formula; case; method; remark; result
transition state for F penetration into the Si-terminated ZrSi2(021) surface; axes c < a < b, 1.6 F atoms/nm², between its most stable site up to 2.58 Å deep and that 2.58 to 5.16 Å deep; rev-vdW-DF2; the saddle leads to a state with a displaced host atom; "F z-coordinate relative to the top atoms of the clean slab (positive towards vacuum) -3.45 angstrom; nearest-neighbor F–Si distance 1.72 angstrom; nearest-neighbor F–Zr distance 2.14 angstrom; F Bader charge -0.94 e"
subsurface interstitial F under the Si-terminated IrSi(011) surface; axes b < a < c, the most weakly bound atom of an adsorbed layer of 5.1 F atoms/nm² (4 per cell), with the others left on the surface, most stable site up to 2.15 Å deep; rev-vdW-DF2; a host atom moved far off its site; "F z-coordinate relative to the top atoms of the clean slab (positive towards vacuum) -1.92 angstrom; nearest-neighbor F–Si distance 1.83 angstrom; nearest-neighbor F–Ir distance 2.27 angstrom; shortest distance from this fluorine atom to another fluorine atom of the layer 4.49 angstrom; F Bader charge -0.81 e"
the transition state for diffusion of F into the Ti(0001) surface; 1.9 F atoms/nm², between its most stable site on the surface and that up to 2.15 Å deep; rev-vdW-DF2; magnetic, but relaxed without spin; "F z-coordinate relative to the top atoms of the clean slab (positive towards vacuum) -0.51 angstrom; nearest-neighbor F–Ti distance 2.03 angstrom; F Bader charge -0.92 e"
atomic F on the Si/Ti-terminated C54-TiSi2(131) surface; axes a < b < c, the most weakly bound atom of an adsorbed layer of 5.4 F atoms/nm² (4 per cell), with the others left on the surface, most stable site; rev-vdW-DF2; -; "F z-coordinate relative to the top atoms of the clean slab (positive towards vacuum) 1.21 angstrom; nearest-neighbor F–Si distance 1.74 angstrom; shortest distance from this fluorine atom to another fluorine atom of the layer 2.84 angstrom; F Bader charge -0.84 e"
transition state for diffusion of F into the N-terminated ε-TaN(10-11) surface; θ_F = 1.2 atoms/nm², between the lowest energy minima in the depth ranges 0–2.15 Å and 2.15–4.3 Å; rev-vdW-DF2; the saddle leads to a state with a displaced host atom; "F z-coordinate relative to the top atoms of the clean slab (positive towards vacuum) -4.23 angstrom; nearest-neighbor F–Ta distance 1.95 angstrom; nearest-neighbor F–N distance 2.25 angstrom; F Bader charge -0.80 e"